First-principles data

Calculations on Pd3In in Pm-3m ((110) top surface, current along [001], single crystal with fully diffuse surfaces) with r2SCAN + a Boltzmann size-effect model (remark: not checked against measurements; its bulk resistivity comes from a calculation that missed its lab check) yield a line resistivity at 295 K (5 nm CD, aspect ratio 1) of 32.1 micro-ohm cm, a line resistivity at 295 K (10 nm CD, aspect ratio 1) of 21.3 micro-ohm cm and a line resistivity at 295 K (20 nm CD, aspect ratio 1) of 15.5 micro-ohm cm.

Calculations on C49 titanium disilicide in Cmcm, No. 63 ((010) top surface, current along [100], single crystal with fully diffuse surfaces) with r2SCAN + a Boltzmann size-effect model (remark: not checked against measurements; its bulk resistivity comes from a calculation that missed its lab check) yield a line resistivity at 295 K (5 nm CD, aspect ratio 1) of 41.7 micro-ohm cm, a line resistivity at 295 K (10 nm CD, aspect ratio 1) of 27.9 micro-ohm cm and a line resistivity at 295 K (20 nm CD, aspect ratio 1) of 20.7 micro-ohm cm.

Calculations on NbRh<sub>3</sub> in P6<sub>3</sub>/mmc, No. 194 ((0001) top surface, current in that plane and perpendicular to [11-20], single crystal with fully diffuse surfaces) with r2SCAN + a Boltzmann size-effect model (remark: not checked against measurements; its bulk resistivity comes from a calculation that missed its lab check) yield a line resistivity at 295 K (5 nm CD, aspect ratio 1) of 28.1 micro-ohm cm, a line resistivity at 295 K (10 nm CD, aspect ratio 1) of 20.1 micro-ohm cm and a line resistivity at 295 K (20 nm CD, aspect ratio 1) of 15.7 micro-ohm cm.

With r2SCAN + a Boltzmann size-effect model, we obtain for α-LiBi ((111) top surface, current in that plane and perpendicular to [1-10], single crystal with fully diffuse surfaces) (remark: not checked against measurements; its bulk resistivity comes from a calculation that missed its lab check) a line resistivity at 295 K (5 nm CD, aspect ratio 1) of 46.1 micro-ohm cm, a line resistivity at 295 K (10 nm CD, aspect ratio 1) of 32.9 micro-ohm cm and a line resistivity at 295 K (20 nm CD, aspect ratio 1) of 26.0 micro-ohm cm.